First-principles data

compound & case & functional & remark & segregation energy from an interstitial site in bulk WSi2 (negative if bound) (most stable site) [eV] \\
\hline
interstitial B at the (211) twin boundary in C11b WSi$_{2}$ & one solute atom per 0.85 nm² & RPBE & not checked against measurements & -1.91 \\